First-principles data

According to r²SCAN, Y4P2Se3 (P-43m, no. 215) (remark: doubtful: it includes the strain energy of another functional's geometry) has a ΔE_f of -1.43 eV atom⁻¹.